DFT results

At the DFT-r2SCAN level, B13C2 in R-3m shows a DOS within ~0.4 eV of E_F of 0.209 states/eV per atom.
At the DFT-PBEsol level, neutral antisite molybdenum on the platinum sublattice (next to 4 Mg and 8 Pt) in Pt₆MoMg in P4/mmm, tetragonal (32 atoms per supercell) shows a DOS within ~0.4 eV of E_F of 0.803 states/eV per atom.